We ran r2SCAN+rVV10 on the reaction Ru(EtCp)2 → C14H17Ru* + H* (by C-H scission; Ru(EtCp)2 = bis(ethylcyclopentadienyl)ruthenium) at a full inhibitor layer of (dimethylamino)trimethylsilane (bound by SiMe3(NMe2) → SiC5H14N* + ½ H2; 1.9 per nm²) on bare Ir(111) (1.59 nm² cell) and found that its atoms-in-molecules (AIM) charge of the reacting Ir atom at the transition state is 0.03 e, its atoms-in-molecules (AIM) charge of the reacting C atom at the transition state is -0.10 e and its atoms-in-molecules (AIM) charge of the reacting H atom at the transition state is 0.06 e.
When trihydrido(trimethylamine)aluminium adsorbed on a full inhibitor layer of aniline (bound by aniline → C6H6N* + ½ H2; 4.5 per nm²) on bare TiN(100) (1.78 nm² cell, gas at 10 Pa) is calculated with transition-state theory on r2SCAN+rVV10 (remark: not checked against measurements; its electronic state is in doubt; with estimated vibrations), the log10 of the equilibrium fractional coverage of the molecular (non-dissociated) precursor state at 250 °C, ignoring its reactions is -9.8.
We ran rev-vdW-DF2//r2SCAN+rVV10 on the reaction [C6H6N]* + Ru(tmm)(CO)3 → [C6H6N]Ru(tmm)(CO)2* + CO (Ru(tmm)(CO)3 = tricarbonyl(trimethylenemethane)ruthenium) at a full inhibitor layer of aniline (bound by aniline → C6H6N* + H*; 2.7 per nm²) on adsorbate-free amorphous Al$_2$O$_3$ (1.11 nm² of surface per supercell) (remark: not checked against measurements; an unconfirmed saddle; one patch of a glass that a learned potential made) and found that its TS energy relative to separated reactants is 1.33 eV and its activation barrier relative to the adsorbed state is 2.20 eV.
When the reaction Ru(tmm)(CO)3 → C7H5O3Ru* + H* (by C-H scission; Ru(tmm)(CO)3 = tricarbonyl(trimethylenemethane)ruthenium) at a full inhibitor layer of pyridine (bound by pyridine → C5H4N* + ½ H2; 4.2 per nm²) on clean (111) facet of Pt (1.67 nm² of surface per supercell) is calculated with r2SCAN+rVV10 (remark: not checked against measurements; the inhibitors move aside, over an unknown barrier), the TS energy relative to separated reactants is 1.22 eV, the activation barrier relative to the adsorbed state is 1.73 eV, the ΔE$_{TS}$ = E$_{TS}$(with inhibitor) − E$_{TS}$(without inhibitor), best site on each surface is 4.25 eV and the E(adsorbed products) − E(separated reactants) is 0.66 eV.
We ran transition-state theory on HSE06-D3(BJ)//r2SCAN+rVV10 on H2 adsorbed on Si(100)-(2×1), with one H on each dimer atom, carrying the product of Mo(MeCp)(CO)2(NO) → Mo(MeCp)(CO)(NO)* + CO (1.18 nm² of surface per supercell) (remark: not checked against measurements) and found that its log10 of the rate constant for non-dissociative desorption in s⁻¹ at 150 °C is 12.0, its log10 of the rate constant for non-dissociative desorption in s⁻¹ at 250 °C is 12.0, its log10 of the rate constant for non-dissociative desorption in s⁻¹ at 350 °C is 12.0 and its log10 of the rate constant for non-dissociative desorption in s⁻¹ at 450 °C is 11.9.
We ran r2SCAN+rVV10 on the reaction Hf(NMe2)4 → C8H23HfN4* + H* (by C-H scission; Hf(NMe2)4 = tetrakis(dimethylamido)hafnium) at a full inhibitor layer of butanethiol (bound by BuSH → C4H9S* + ½ H2; 6.5 per nm²), less one molecule per cell, on clean NiAl(110) surface (0.92 nm² of surface per supercell) (remark: not checked against measurements; a lower path may exist; a surface atom is drawn up, over an unknown barrier; from a constrained structure, not a true saddle; the reference layer relaxed to a lower form) and found that its TS energy relative to separated reactants is 3.95 eV, its activation barrier relative to the adsorbed state is 4.80 eV and its ΔE$_{TS}$ = E$_{TS}$(with inhibitor) − E$_{TS}$(without inhibitor), best site on each surface is 5.44 eV.
We ran transition-state theory on rev-vdW-DF2//r2SCAN+rVV10 on the reaction C4H9S* → C4H8 + S* + H* at a full inhibitor layer of butanethiol (bound by BuSH → C4H9S* + ½ H2; 5.0 per nm²) on (2×1) oxygen-covered Mo(110) surface (½ ML in threefold sites) (1.82 nm² of surface per supercell) (remark: r2SCAN+rVV10 missed its lab check on layers' densities and losses; with estimated vibrations) and found that its Arrhenius activation energy of the forward reaction at 250 °C is 1.24 eV, its log10 of the forward rate constant in s⁻¹ at 250 °C is 1.1, its log10 of the reverse rate constant in s⁻¹ at 250 °C is 3.9, its Arrhenius-form activation energy for release of the gaseous product from the surface at 250 °C is 0.61 eV and its 250 °C desorption rate constant of the gaseous product, as log10(k/s⁻¹) is 11.7.
We ran transition-state theory on optB88-vdW//r2SCAN+rVV10 on the reaction Ru(acac)2(CO)2 → Ru(acac)(CO)2* + acac* (Ru(acac)2(CO)2 = bis(acetylacetonato)dicarbonylruthenium) on clean (0001) facet of Co (1.47 nm² supercell, gas pressure 10 Pa) (remark: r2SCAN+rVV10 missed its lab check on sticking probabilities; a higher saddle may lie on the way; crowded by its periodic images; the adsorbed molecule has a nearly broken bond) and found that its log10 k$_{fwd}$ (k$_{fwd}$ in s⁻¹, adsorbed reactant) at 250 °C is 6.1.